First-principles data

amorphous H₁₂Si₁₀₈ (a-Si:H, 10 at.% H), one Kr atom, at one cell's lowest site, centred 2.83 Å from the nearest atom of the undisturbed glass, closest contact Kr to Si 3.01 Å, at rest by r2SCAN+rVV10 (remark: a learned potential made the glass) → Bader atomic charge Q(Kr) -0.06 e, maximum host-atom displacement 0.19 Å, glass deformation energy E_def 0.19 eV
amorphous Y2Si2O7, one Kr atom, at one cell's lowest site, centred 2.58 Å from the nearest atom of the undisturbed glass, closest contact Kr to O 2.79 Å, at rest by r2SCAN+rVV10 (remark: a learned potential made the glass) → Bader atomic charge Q(Kr) 0.00 e, maximum host-atom displacement 0.26 Å, glass deformation energy E_def 0.27 eV